{"formula": "interstitial O2 in an amorphous In–Ga–Zn oxide with atomic ratio In:Ga:Zn = 2:3:1", "case": "at a site beside a void where it rests at charge 0 as a triplet O2 molecule, with O bonded to In at 2.53 Å, and O bonded to no metal", "xc": "r2SCAN meta-GGA", "remark": "a learned potential made the glass; not checked against measurements, and a related check on crystals missed; one site in one model", "charge-state transition level (2-/0) under the CBM [eV]": 0.58, "charge-state transition level (-/0) under the CBM [eV]": 0.67, "charge-state transition level (2-/-) under the CBM [eV]": 0.50}
{"formula": "self-trapped holes (a peroxide at charge +2) in amorphous In-Zn oxide (In:Zn = 1:2)", "case": "on atoms within a few Å of an O site at the top of the valence band, originally bonded to Zn at 1.89 Å, Zn at 2.00 Å, In at 2.17 Å, In at 2.51 Å", "xc": "HISS", "remark": "a learned potential made the glass; not checked against measurements, and a related check on crystals missed; one site in one model; includes a lasting rearrangement of the glass", "charge-state transition level (0/2+) under the CBM [eV]": 1.92, "charge-state transition level (0/2+) referenced to the VBM [eV]": 1.01}
{"formula": "interstitial H in amorphous In-Zn oxide (In:Zn = 1:3)", "case": "153-atom sample no. 1", "xc": "HSE06 hybrid DFT", "remark": "a learned potential made the glass; not checked against measurements; the RPA puts such levels lower in energy; the trap may ionise in a larger cell", "+1/-1 transition level depth below the conduction band edge, from the global-minimum site of each charge state [eV]": -0.56}
{"formula": "interstitial oxygen in low-density amorphous InGaZnO4 (5.24 g/cm³)", "case": "at a site where it rests at charge 0 as a peroxide ion, with O bonded to Ga at 1.89 Å, Zn at 2.11 Å, and O bonded to Ga at 1.93 Å, Zn at 2.18 Å", "xc": "HSE06 (relaxed in HSE06)", "remark": "a learned potential made the glass; not checked against measurements, and a related check on crystals missed; the RPA puts such levels lower in energy; one site in one model", "charge-state transition level (2-/0) under the CBM [eV]": 1.13}
{"formula": "N-doped amorphous Ga-Zn-O (one N_O, Ga:Zn = 1:5)", "case": "at an O site originally bonded to Zn at 1.90 Å, Zn at 1.95 Å, Zn at 1.99 Å, Zn at 2.06 Å", "xc": "HISS", "remark": "a learned potential made the glass; not checked against measurements, and a related check on crystals missed; a single hole may be bound too weakly; one site in one model", "charge-state transition level (0/+) under the CBM [eV]": 2.01, "charge-state transition level (-/0) under the CBM [eV]": 1.33, "charge-state transition level (0/+) referenced to the VBM [eV]": 1.39, "charge-state transition level (-/0) referenced to the VBM [eV]": 2.07}
{"formula": "substitutional nitrogen impurity (N_O) in amorphous In-Ga-Zn-O of composition In:Ga:Zn = 2:1:3", "case": "at an O site originally bonded to Zn at 1.94 Å, Zn at 1.97 Å, In at 2.12 Å, In at 2.27 Å", "xc": "HISS", "remark": "a learned potential made the glass; not checked against measurements, and a related check on crystals missed; a single hole may be bound too weakly; one site in one model", "charge-state transition level (0/+) under the CBM [eV]": 1.25, "charge-state transition level (-/0) under the CBM [eV]": 1.12, "charge-state transition level (0/+) referenced to the VBM [eV]": 1.90, "charge-state transition level (-/0) referenced to the VBM [eV]": 2.03}
{"formula": "interstitial O in non-crystalline Ga2O3", "case": "at a site where it rests at charge 0 as a peroxide ion, with O bonded to Ga at 1.97 Å, Ga at 1.98 Å, and O bonded to Ga at 1.94 Å, Ga at 1.95 Å", "xc": "r2SCAN meta-GGA", "remark": "a learned potential made the glass; not checked against measurements, and a related check on crystals missed; a single hole may be bound too weakly; one site in one model", "charge-state transition level (-/0) under the CBM [eV]": 1.32, "charge-state transition level (2-/-) under the CBM [eV]": 1.49, "charge-state transition level (-/0) referenced to the VBM [eV]": 1.09, "charge-state transition level (2-/-) referenced to the VBM [eV]": 0.92}
{"formula": "F-doped amorphous In-Ga-O (one F_O, In:Ga = 1:5)", "case": "at an O site originally bonded to Ga at 1.89 Å, Ga at 1.93 Å, Ga at 2.06 Å, Ga at 2.28 Å", "xc": "r2SCAN meta-GGA", "remark": "a learned potential made the glass; not checked against measurements; one site in one model; includes a lasting rearrangement of the glass; in a larger cell the conduction band may take its electrons", "charge-state transition level (-/+) under the CBM [eV]": -0.98}
{"formula": "O interstitial in 1:1:4 (In:Ga:Zn) amorphous In-Ga-Zn oxide", "case": "at a site where it rests at charge 0 as a peroxide ion, with O bonded to Zn at 2.00 Å, In at 2.23 Å, and O bonded to Zn at 1.97 Å, Zn at 1.98 Å", "xc": "DD-PBE0", "remark": "a learned potential made the glass; not checked against measurements, and a related check on crystals missed; one site in one model; includes a lasting rearrangement of the glass", "charge-state transition level (2-/0) under the CBM [eV]": 1.41, "charge-state transition level (2-/0) referenced to the VBM [eV]": 1.89}
{"formula": "interstitial O in amorphous In-Ga-Zn oxide (In:Ga:Zn = 3:1:2)", "case": "at a site where it rests at charge 0 as a peroxide ion, with O bonded to Ga at 1.92 Å, Zn at 1.98 Å, and O bonded to Ga at 2.02 Å, Ga at 2.09 Å", "xc": "HSE06 hybrid DFT", "remark": "a learned potential made the glass; not checked against measurements, and a related check on crystals missed; the RPA puts such levels lower in energy; one site in one model", "charge-state transition level (2-/0) under the CBM [eV]": 0.57}
{"formula": "interstitial O in amorphous In-Ga-Zn oxide (In:Ga:Zn = 1:2:1)", "case": "at a site where it rests at charge 0 as a peroxide ion, with O bonded to Ga at 1.93 Å, Zn at 2.11 Å, and O bonded to Ga at 1.93 Å, In at 2.23 Å", "xc": "r2SCAN meta-GGA", "remark": "a learned potential made the glass; not checked against measurements, and a related check on crystals missed; the RPA puts such levels lower in energy; one site in one model", "charge-state transition level (2-/0) under the CBM [eV]": 0.93}
{"formula": "O2 interstitial in amorphous In-Zn oxide with a cation ratio of In:Zn = 2:1", "case": "at a site beside a void where it rests at charge 0 as a triplet O2 molecule, with O bonded to Zn at 2.33 Å, and O bonded to Zn at 2.35 Å", "xc": "HSE06 hybrid DFT", "remark": "a learned potential made the glass; not checked against measurements, and a related check on crystals missed; one site in one model; includes a lasting rearrangement of the glass", "charge-state transition level (2-/0) under the CBM [eV]": 0.71, "charge-state transition level (-/0) under the CBM [eV]": 0.85, "charge-state transition level (2-/-) under the CBM [eV]": 0.57}
{"formula": "H interstitial in 3:1:1 (In:Ga:Zn) amorphous In-Ga-Zn oxide", "case": "168-atom sample no. 6", "xc": "HISS", "remark": "a learned potential made the glass; not checked against measurements", "position of the (+1/-1) defect level below the bottom of the conduction band (energetically most favourable site for each charge, hydride centres only at -1) [eV]": -0.80, "+1/-1 transition level depth below the conduction band edge, from the global-minimum site of each charge state [eV]": -0.32}
{"formula": "F-doped amorphous In-Zn-O (one F_O, In:Zn = 5:1)", "case": "mean over sites", "xc": "HSE06 hybrid DFT", "remark": "a learned potential made the glass; not checked against measurements; some sites trap no further electrons; some of its traps are shallow in r2SCAN, and may ionise in a larger cell", "charge-state transition level (-/+) under the CBM [eV]": -1.20}
{"formula": "O interstitial in amorphous Ga-Zn-O (Ga:Zn = 1:2)", "case": "at a site where it rests at charge 0 as a peroxide ion, with O bonded to Zn at 1.97 Å, Ga at 2.21 Å, Zn at 2.24 Å, and O bonded to Zn at 1.93 Å, Zn at 2.00 Å", "xc": "HSE06 (relaxed in HSE06)", "remark": "a learned potential made the glass; not checked against measurements, and a related check on crystals missed; one site in one model", "charge-state transition level (-/0) under the CBM [eV]": 0.82, "charge-state transition level (-/0) referenced to the VBM [eV]": 1.97}
{"formula": "O interstitial in 5:1:6 (In:Ga:Zn) amorphous In-Ga-Zn oxide", "case": "at a site where it rests at charge 0 as a peroxide ion, with O bonded to In at 2.20 Å, In at 2.28 Å, In at 2.55 Å, and O bonded to In at 2.23 Å, In at 2.28 Å, Zn at 2.40 Å", "xc": "HSE06 hybrid DFT", "remark": "a learned potential made the glass; not checked against measurements, and a related check on crystals missed; a single hole may be bound too weakly; one site in one model", "charge-state transition level (-/0) under the CBM [eV]": -0.04, "charge-state transition level (-/0) referenced to the VBM [eV]": 2.26}